First-principles data

Task: estimate the N12 result for a (112̄0)-oriented MgAu₂AgAl₂ surface (space group P3̄m1, No. 164) (9.0 Å thick layer).
Answer: specific surface energy 1.1 J m⁻²

Q: What does DFT-PBEsol give for a (101̄1)-oriented IrRh₄ surface (space group R3̄m, No. 166) (6.9 Å thick layer)?
A: The specific surface energy is 2.9 J m⁻².

Task: estimate the SevenNet-l3i5+D3(BJ) (machine-learned potential) result for the (11-20) surface of CaGeO3 (space group R-3) (10.3 Å film).
Answer: specific surface energy 1.0 J m⁻²

Task: estimate the MEAM (force field) result for the (101) surface of Zr5Ag (space group P4/mmm) (12.2 Å film).
Answer: specific surface energy 2.1 J m⁻²